Calculated properties

Task: estimate the r2SCAN0 result for Rb substituting for Cs in CsKPdH4 (space group I-4m2) (1 in 4).
Answer: theoretical widest gap in the density of states around EF 4.656 eV and theoretical HOMO-LUMO gap 4.656 eV

Task: estimate the HSEsol result for a (001) film of NaP (about 10 Å thick, with Cs for the outermost Na).
Answer: ionization potential (IP) 1.57 eV